First-principles data

| compound | case | theory | remark | result |
|---|---|---|---|---|
| Cl-terminated Si(100)-(2×1), one Cl per dimer atom | etch step (*Si)2(*SiCl)Si• + IF5(g) → (*Si)2(*SiCl)SiF + IF4(g) (the dangling bond taking F from IF5), lateral cell area of 1.18 nm² | transition-state theory on HSE06-D3(BJ)//r2SCAN+rVV10 | this method missed its lab check on barriers; semilocal DFT tends to lower or remove radicals' barriers | log10 r (r in s⁻¹ per free site) from the gas phase at 1 Torr, 25 °C 3.5; log10 r (r in s⁻¹ per free site) from the gas phase at 1 Torr, 250 °C 3.0; log10 r (r in s⁻¹ per free site) from the gas phase at 1 Torr, 600 °C 2.9; common logarithm of the elementary-step rate constant in s⁻¹ at 25 °C, referenced to the adsorbed state 10.5; common logarithm of the elementary-step rate constant in s⁻¹ at 250 °C, referenced to the adsorbed state 11.7 |
| OH-covered amorphous SiO₂ (4.1 nm⁻²) | etch step (*O)2SiF2 + H2O(g) → (*O)SiF2(OH) + *OH (H2O breaking the Si-O back bond; once the site has reacted with 1 HF), initial bond lengths at one Si site: Si–F 1.57 and 1.58 Å, Si–O 1.59 and 1.61 Å, cell area 1.45 nm² | transition-state theory on HSE06-D3(BJ)//r2SCAN+rVV10 | r2SCAN+rVV10 missed its lab check on barriers; one patch of a glass that a learned potential made; one site of one small amorphous model; the surface is metastable, as it has a lower form | log10 r (r in s⁻¹ per free site) from the gas phase at 1 Torr, 250 °C -3.8; log10 r (r in s⁻¹ per free site) from the gas phase at 1 Torr, 600 °C -1.5; common logarithm of the elementary-step rate constant in s⁻¹ at 25 °C, referenced to the adsorbed state -8.2; common logarithm of the elementary-step rate constant in s⁻¹ at 250 °C, referenced to the adsorbed state 0.5; common logarithm of the elementary-step rate constant in s⁻¹ at 600 °C, referenced to the adsorbed state 5.1 |